Calculated properties

| Compound | System | Theory | Remark | ²⁹Si Fermi contact term [MHz] | Anisotropic HF interaction constant b for ²⁹Si (defined by A∥ = a + 2b) [MHz] |
|---|---|---|---|---|---|
| β-SiC | Fe_Si defect, 3C polytype, charge +1, spin 1/2, about D2d symmetry, nucleus: Si with 4 C at 1.88 to 1.92 Å, 3.09 Å from the atom with the most spin, mean of 4 alike | PBEsol on HSE06 geometries | the ground state is unsure; may be spin-contaminated; not a gapped ground state in this method; the isotropic part lacks core polarization | -14.3 | -2.07 |